Simulation summary

ZrW3O8 [P1] was studied in DFT (r2SCAN), where its volume per atom equals 10.6 Å³ per atom.
Sr4PtAu [P4/mmm] was studied in r²SCAN+rVV10, where its volume per atom equals 34.3 Å³ per atom.